r²SCAN+rVV10 predicts that the V-Pt compound VPt [Pm-3m] has an optical reflectivity at a wavelength of 589 nm of 65.78 %, an extinction coefficient at 589 nm of 3.470, a refractive index at 193 nm of 1.414 and an extinction coefficient at 193 nm of 2.285.